DFT results

When InGaAl3P5 (R3m, #160) is calculated with PET-MAD-S 1.6 (machine-learned potential), the heat of formation is -0.60 eV atom⁻¹.

When TaSnSSe3 (P3m1) is calculated with BEEF-vdW, the heat of formation is -0.54 eV atom⁻¹.

We ran LAK on Ca2SeTe (P4/mmm) and found that its heat of formation is -1.94 eV atom⁻¹.

We ran r²SCAN+D3(BJ) on GaBNAs (P-6m2, #187) and found that its heat of formation is 0.05 eV atom⁻¹.